First-principles data

Q: What does CAM-B3LYP give for rhombohedral Pb1 S1 Se1 Sn1 (R3m) (pressurized to 0.5 GPa) (remark: doubtful: it relaxed to a cell whose proportions differ from the given one's by over 8%)?
A: The calculated smallest direct gap is 3.230 eV.

Q: What does HSE06 hybrid DFT give for monoclinic Cd4 Mg2 S3 Se3 (Cm) (keeping the Mg2Pb4S3Se3 lattice)?
A: The calculated smallest direct gap is 1.390 eV.

Q: What does DFT-LDA give for cubic O1 Sr3 Zn1 (Pm-3m)?
A: The volume is 25 Å³/atom.

Q: What does GFN1-xTB (tight binding) give for trigonal ordered W0.5Mo0.5S1.75Se0.25 (P3m1) (-0.75% (0001) biaxial strain) (remark: doubtful: it relaxed to a cell whose proportions differ from the given one's by over 8%)?
A: The energy relative to the unstrained cell is 1.286 meV/atom and the mean in-plane stress, positive in tension is -1.601 GPa.

Task: estimate the DFT (PBEsol) result for monoclinic ordered Al0.5In0.5GaNAs (Pm) ((001) biaxial strain, ε_∥ = +4.5%, ε_⊥ = 0).
Answer: lowest optical phonon at the zone centre (negative if imaginary) 78.27 cm⁻¹

Q: What does mBEEF give for rhombohedral La2 Mg1 O6 Zr1 (R3)?
A: The volume is 13 Å³/atom.

Task: estimate the GAM result for KIrSe2 (R-3m).
Answer: lowest optical phonon at the zone centre (negative if imaginary) 89.03 cm⁻¹

Task: estimate the DFT-LDA result for LaCu (Cmcm).
Answer: density of states within about 0.2 eV of the Fermi level 0.921 states/eV per atom and mean Fermi velocity 2.859 10⁵ m/s

Task: estimate the DFT (PBEsol) result for orthorhombic Ca1 Cs2 S2 (Ibam).
Answer: bulk modulus 20 GPa

Task: estimate the HSE06 hybrid DFT result for cubic Al1 Co1 Nb1 Ni1 (F-43m) (pressurized to 3 GPa).
Answer: net moment 0.6 μB/atom

Task: estimate the DFT (PBEsol) result for tetragonal F5 In1 K2 (P4/mmm) (remark: without LO-TO splitting).
Answer: top optical phonon 557 cm-1

Q: What does PBEsol+D3(BJ) give for rhombohedral Ag1 As1 Sr2 (R-3m)?
A: The volume is 31 Å³/atom.

Task: estimate the PET-MAD-S 1.6 (machine-learned potential) result for orthorhombic O4 Zn2 Zr1 (Pbam).
Answer: volume 12 Å³/atom

Q: What does PET-OMAD-S (machine-learned potential) give for tetragonal Cu1 F1 Se1 Sr1 (P4/nmm) ([110] axis strained by +2%, remaining dimensions unchanged) (remark: without LO-TO splitting)?
A: The top optical phonon is 292 cm-1.

Q: What does BEEF-vdW give for monoclinic Al5 Cu1 Pt2 (Pm) (keeping the Ni2CuAl5 lattice)?
A: The density of states within about 0.2 eV of the Fermi level is 0.294 states/eV per atom.

Q: What does HSE06 hybrid DFT give for monoclinic ordered ScSe0.5Te0.5 (C2/m)?
A: The density of states within about 0.4 eV of the Fermi level is 0.432 states/eV per atom.